DFT results

MgScPt4Si2 in Amm2, neutral Si vacancy (9-fold site), 24-atom cell by r2SCAN → mean radial displacement of the defect's first coordination shell (positive outward) -0.016 Å, max. displacement of host atoms 0.319 Å
strontium aluminum niobate (Sr2AlNbO6) in I4/m, neutral vacancy on the O sublattice (site 2 of 2), 40-atom host supercell by PBEsol → mean radial displacement of the defect's first coordination shell (positive outward) -0.016 Å, max. displacement of host atoms 0.102 Å
AlB2-type VB2 in P6/mmm, neutral B vacancy, 24-atom cell by r2SCAN → mean radial displacement of the defect's first coordination shell (positive outward) -0.044 Å, max. displacement of host atoms 0.044 Å
SrAg2InGa in Imm2, neutral Ag-on-In antisite defect, 25-atom host supercell by r2SCAN → mean radial displacement of the defect's first coordination shell (positive outward) -0.068 Å, max. displacement of host atoms 0.119 Å